First-principles data

Task: estimate the optB88-vdW result for a sheet of BiSbTe3 (space group R-3m, #166) (2 monolayers).
Answer: ionization potential 5.1 eV

Task: estimate the DFT (r2SCAN) result for Cu3InO2(0001) (space group R-3m, #166) (6.5 Å thick layer).
Answer: theoretical min. direct gap 1.047 eV

Task: estimate the DFT (PBEsol) result for the neutral S self-interstitial (S_i) in rocksalt magnesium sulfide (space group Fm-3m, #225) (Mg-rich limit, 32-atom supercell).
Answer: ΔEf 5.5 eV

Q: What does SevenNet-l3i5+D3(BJ) (machine-learned potential) give for GaAl5N6 (space group P31m, #157)?
A: The stiffness matrix element C44 is 103.8 GPa, the Poisson's ratio (Voigt–Reuss–Hill average) is 0.264, the theoretical Vickers hardness (Hv, empirical model) is 16.95 GPa, the longitudinal sound velocity vl (polycrystalline) is 9.626 km/s, the aggregate shear-wave velocity VS is 5.452 km/s and the θD^el is 822.3 K.

Task: estimate the DFT (LDA) result for neutral antisite Si on the Ni sublattice (SiNi) in nickel disilicide (space group Fm-3m, #225) (24 atoms per supercell).
Answer: DOS near EF (about ±0.4 eV) 0.294 states/eV per atom

Q: What does DFT (r2SCAN) give for LiNbO3-type lithium tantalate(11-20) (10.4 Å thick layer)?
A: The average nearest-neighbor distance is 1.889 Å, the film thickness (nucleus to nucleus) is 9.662 Å and the minimum interatomic distance is 1.782 Å.

Q: What does DFT (PBEsol) give for the (100) surface of epsilon-Ti2N (space group P42/mnm) (5.0 Å film) (remark: doubtful: it includes the strain energy of another functional's geometry)?
A: The E_surf is 3.1 J/m2.

Task: estimate the vdW-DF-C09 result for calcium magnesium silicide(11-20) (space group P-6m2, #187) (4.6 Å thick layer).
Answer: DOS near EF (about ±0.2 eV) 0.584 states/eV per atom

Task: estimate the SevenNet-l3i5 (machine-learned potential) result for TaSiC2 (space group R3m).
Answer: V/N 12 Å³/atom

Task: estimate the HSE06@PBE result for Ga5As4Sb(010) (space group Cm, #8) (8.1 Å thick layer).
Answer: theoretical min. direct gap 1.756 eV

Task: estimate the DFT (LDA) result for Cu2Co3(001) (space group Immm, #71) (18.2 Å thick layer).
Answer: average nearest-neighbor distance 2.370 Å, film thickness (nucleus to nucleus) 16.68 Å and minimum interatomic distance 2.276 Å

Q: What does LAK give for WTiSi4 (space group F222, #22)?
A: The DOS near EF (about ±0.4 eV) is 0.283 states/eV per atom.

Task: estimate the DFT (LDA) result for NbTaYLaO8 (space group C2, #5).
Answer: mean nearest-neighbour (NN) distance of tantalum for a coordination number of 4 1.888 Å and mean nearest-neighbour (NN) distance of niobium for a coordination number of 4 1.870 Å

Q: What does DFT (PBE) give for SnGe2Te3 (space group Cm)?
A: The minimum interatomic distance is 2.848 Å.

Task: estimate the rSCAN result for SnSrS2(010) (space group P2_1/c, #14) (17.5 Å thick layer).
Answer: E_vac − E_CBM 2.3 eV

Q: What does DFT (PBE) give for Cd3MgTe4 (space group P3m1, #156)?
A: The a-axis lattice constant is 4.647 Å and the cell parameter along the c axis is 15.20 Å.